First-principles data

compound  system  theory  remark  result
bare RuAl(110)  Si atom (in C4H11NSi; bonded to H and N, and to 2 Ru and Al of the surface) of reacted SiH3(NEt2) (split into C4H11NSi (on Al and Ru) and 2 × H (on Ru)), coverage 1.00 per nm²  r2SCAN ΔSCF on r2SCAN+rVV10 geometries  not checked against measurements; other products may be lower  core-level Si 2p3/2 binding-energy shift (relative to Si bonded to 3 H and N in gaseous SiH3(NEt2), after adding the adsorbate-free surface's work function) -2.53 eV; initial-state part of the Si 2p3/2 shift (relative to Si bonded to 3 H and N in gaseous SiH3(NEt2), after adding the adsorbate-free surface's work function) 0.85 eV; final-state (screening) part of the Si 2p3/2 shift (relative to Si bonded to 3 H and N in gaseous SiH3(NEt2), after adding the adsorbate-free surface's work function) -3.38 eV
pristine W(110)  Si atom (in Cl2Si; bonded to 2 Cl, and to 4 W of the surface) of reacted Si2Cl6 (split into ClSi (on W), Cl2Si (on W) and 3 × Cl (on W)), 0.88 nm⁻² coverage  RPBE ΔSCF on r2SCAN+rVV10 geometries  not checked against measurements; other products may be lower  core-level Si 2p3/2 binding-energy shift (relative to Si bonded to 3 Cl and Si in gaseous Si2Cl6, after adding the adsorbate-free surface's work function) -4.10 eV
β-Si3N4(10-10) with 4.5 NH2 and 4.5 NH per nm²  Si atom (in C3H9Si; bonded to 3 C, and to N of the surface) of the adsorbed product of the step N-H* + SiMe3(NMe2) → N-SiMe3* + HNMe2, coverage 0.76 per nm²  PBEsol ΔSCF on r2SCAN+rVV10 geometries  not checked against measurements; the product may have lower forms  core-level Si 2p3/2 binding-energy shift (relative to Si bonded to N and 3 C in gaseous SiMe3(NMe2)) -0.83 eV
bare m-ZrO₂(-111) surface  Si atom (in C3H9Si; bonded to 3 C, and to O of the surface) of the adsorbed product of the step SiMe3(NMe2) → SiMe3* + NMe2*, 0.75 nm⁻² coverage  r2SCAN ΔSCF on r2SCAN+rVV10 geometries  not checked against measurements; the product may have lower forms  core-level Si 2p3/2 binding-energy shift (relative to Si bonded to N and 3 C in gaseous SiMe3(NMe2)) 0.05 eV; initial-state part of the Si 2p3/2 shift (relative to Si bonded to N and 3 C in gaseous SiMe3(NMe2)) 1.03 eV; final-state (screening) part of the Si 2p3/2 shift (relative to Si bonded to N and 3 C in gaseous SiMe3(NMe2)) -0.98 eV
hydroxylated α-Al2O3(0001), with 15.3 bridging OH per nm²  Si atom (in C4H12NSi; bonded to N and 2 C, and to O of the surface) of the adsorbed product of the step O-H* + SiMe2(NMe2)2 → O-SiMe2(NMe2)* + HNMe2, coverage 0.73 per nm²  HSE06 ΔSCF on r2SCAN+rVV10 geometries  not checked against measurements; the product may have lower forms  core-level Si 2p3/2 binding-energy shift (relative to Si bonded to 2 N and 2 C in gaseous SiMe2(NMe2)2) -0.56 eV
a-InGaZnO₄ (6.9 OH/nm²)  Si atom (in Cl5Si2; bonded to 3 Cl and Si) of reacted Si2Cl6 (split into Cl5Si2 (on O) and Cl (on Ga)), 0.86 nm⁻² coverage  HSE06 ΔSCF on r2SCAN+rVV10 geometries  not checked against measurements; one small patch, and a learned potential made the glass; the surface is metastable, as it has a lower form; other products may be lower  core-level Si 2p3/2 binding-energy shift (relative to Si bonded to 3 Cl and Si in gaseous Si2Cl6) -1.31 eV
amorphous SiO2 with 4.1 OH per nm²  Si atom (in H3OSi; bonded to 2 H and O, and to O of the surface) of the adsorbed product of the step O-SiH2I* + H2O → O-SiH2(OH)* + HI (earlier: SiH2I2 binds at O-H and loses I as HI), coverage 0.69 per nm²  PBEsol ΔSCF on r2SCAN+rVV10 geometries  not checked against measurements; one small patch, and a learned potential made the glass; the surface is metastable, as it has a lower form; the product may have lower forms  core-level Si 2p3/2 binding-energy shift (relative to Si bonded to 2 H and 2 I in gaseous SiH2I2) -0.21 eV
TiN(111), with a full layer of O in the places of the next N, and H on one O in three  Si atom (in C3H9Si; bonded to 3 C, and to O of the surface) of the adsorbed product of the step O-H* + SiMe3(NMe2) → O-SiMe3* + HNMe2, coverage 1.08 per nm²  PBEsol ΔSCF on r2SCAN+rVV10 geometries  not checked against measurements; an idealized termination; the product may have lower forms; the hole is probably overscreened in this small cell  core-level Si 2p3/2 binding-energy shift (relative to Si bonded to N and 3 C in gaseous SiMe3(NMe2), after adding the adsorbate-free surface's work function) -1.19 eV
bare NiSi(010), in the setting Pnma, whose b is the shortest axis  Si atom (bonded to O and 3 C) of intact adsorbed SiMe3(OMe), coverage 0.89 per nm²  r2SCAN ΔSCF on r2SCAN+rVV10 geometries  not checked against measurements; the thin slab distorts; the surface is metastable, as it has a lower form; the hole is probably overscreened in this small cell  core-level Si 2p3/2 binding-energy shift (relative to Si bonded to O and 3 C in gaseous SiMe3(OMe), after adding the adsorbate-free surface's work function) 0.58 eV; final-state (screening) part of the Si 2p3/2 shift (relative to Si bonded to O and 3 C in gaseous SiMe3(OMe), after adding the adsorbate-free surface's work function) -1.71 eV
OH-terminated m-HfO₂(-111) (terminal OH: 2.3 nm⁻², bridging OH: 2.3 nm⁻²)  Si atom (bonded to 3 H and N; one of 2 alike) of intact adsorbed trisilylamine, 0.76 nm⁻² coverage  HSE06 ΔSCF on r2SCAN+rVV10 geometries  not checked against measurements  core-level Si 2p3/2 binding-energy shift (relative to Si bonded to 3 H and N in gaseous SiH3(NSi2H6)) -1.61 eV
bare Si(100), with buckled dimers (p(2×2))  Si atom (in ClSi; bonded to Cl, and to 3 Si of the surface) of reacted SiCl2 (split into ClSi (on Si) and Cl (on Si)), coverage 0.85 per nm²  HSE06 ΔSCF on r2SCAN+rVV10 geometries  not checked against measurements; other products may be lower  core-level Si 2p3/2 binding-energy shift (relative to Si bonded to 2 Cl in gaseous SiCl2) -3.73 eV
bare Ru(0001)  Si atom (in Cl3Si; bonded to 3 Cl, and to 2 Ru of the surface) of reacted SiCl4 (split into Cl3Si (on Ru) and Cl (on Ru)), coverage 0.99 per nm²  PBEsol ΔSCF on r2SCAN+rVV10 geometries  not checked against measurements; other products may be lower  core-level Si 2p3/2 binding-energy shift (relative to Si bonded to 4 Cl in gaseous SiCl4, after adding the adsorbate-free surface's work function) -3.47 eV
pristine Cu(111)  Si atom (in SiH3; bonded to 3 H, and to 3 Cu of the surface; one of 2 alike) of reacted Si2H6 (split into 2 × SiH3 (on Cu)), 1.14 nm⁻² coverage  RPBE ΔSCF on r2SCAN+rVV10 geometries  not checked against measurements; other products may be lower  core-level Si 2p3/2 binding-energy shift (relative to Si bonded to 3 H and Si in gaseous Si2H6, after adding the adsorbate-free surface's work function) -2.32 eV
pristine MgO(100)  Si atom (in H9NSi3; bonded to 4 H and N, and to O of the surface) of reacted trisilylamine (rearranged), 0.71 nm⁻² coverage  r2SCAN ΔSCF on r2SCAN+rVV10 geometries  not checked against measurements; other products may be lower  core-level Si 2p3/2 binding-energy shift (relative to Si bonded to 3 H and N in gaseous SiH3(NSi2H6)) -2.65 eV; initial-state part of the Si 2p3/2 shift (relative to Si bonded to 3 H and N in gaseous SiH3(NSi2H6)) -1.21 eV; final-state (screening) part of the Si 2p3/2 shift (relative to Si bonded to 3 H and N in gaseous SiH3(NSi2H6)) -1.44 eV
CoSi₂(111) without adsorbates, its outer trilayer consisting of one Co plane between two Si planes  Si atom (bonded to O and 3 C) of intact adsorbed SiMe3(OH), 0.91 nm⁻² coverage  RPBE ΔSCF on r2SCAN+rVV10 geometries  not checked against measurements; the hole is probably overscreened in this small cell  core-level Si 2p3/2 binding-energy shift (relative to Si bonded to O and 3 C in gaseous SiMe3(OH), after adding the adsorbate-free surface's work function) 0.33 eV
pristine Mo(110)  Si atom (bonded to 4 F) of intact adsorbed SiF4, 0.89 nm⁻² coverage  RPBE ΔSCF on r2SCAN+rVV10 geometries  not checked against measurements; at best metastable, as a reacted form is lower  core-level Si 2p3/2 binding-energy shift (relative to Si bonded to 4 F in gaseous SiF4, after adding the adsorbate-free surface's work function) -4.79 eV
pristine NiAl(110)  Si atom (in CH3Cl2Si; bonded to C and 2 Cl, and to Ni of the surface) of reacted SiMeCl3 (split into CH3Cl2Si (on Ni) and Cl (on Al and Ni)), 1.08 nm⁻² coverage  r2SCAN ΔSCF on r2SCAN+rVV10 geometries  not checked against measurements; other products may be lower  core-level Si 2p3/2 binding-energy shift (relative to Si bonded to C and 3 Cl in gaseous SiMeCl3, after adding the adsorbate-free surface's work function) -3.26 eV; initial-state part of the Si 2p3/2 shift (relative to Si bonded to C and 3 Cl in gaseous SiMeCl3, after adding the adsorbate-free surface's work function) -0.49 eV; final-state (screening) part of the Si 2p3/2 shift (relative to Si bonded to C and 3 Cl in gaseous SiMeCl3, after adding the adsorbate-free surface's work function) -2.77 eV
bare C54-TiSi2(001)  Si atom (bonded to 2 H and 2 I) of intact adsorbed SiH2I2, coverage 0.64 per nm²  RPBE ΔSCF on r2SCAN+rVV10 geometries  not checked against measurements; the thin slab distorts; the surface is metastable, as it has a lower form; at best metastable, as a reacted form is lower  core-level Si 2p3/2 binding-energy shift (relative to Si bonded to 2 H and 2 I in gaseous SiH2I2, after adding the adsorbate-free surface's work function) -3.17 eV
TaN(100) (cubic, clean, distorted)  Si atom (bonded to 3 C and Cl) of intact adsorbed SiMe3Cl, 0.65 nm⁻² coverage  PBEsol ΔSCF on r2SCAN+rVV10 geometries  not checked against measurements; the thin slab distorts; the surface is metastable, as it has a lower form; the slab is probably too thin, so it may be 0.4 eV off; at best metastable, as a reacted form is lower; the hole is probably overscreened in this small cell  core-level Si 2p3/2 binding-energy shift (relative to Si bonded to 3 C and Cl in gaseous SiMe3Cl, after adding the adsorbate-free surface's work function) -1.15 eV